Computed values

With DFT-r2SCAN, we obtain for Nb<sub>2</sub>Mo<sub>3</sub> (space group C2/m, monoclinic) a DOS within ~0.2 eV of E<sub>F</sub> of 0.553 states/eV per atom. Calculations on Rh2Zn (space group I4/mmm) with DFT-HSE06 yield a DOS within ~0.2 eV of E<sub>F</sub> of 0.639 states/eV per atom and a mean Fermi speed of 4.810 10⁵ m/s.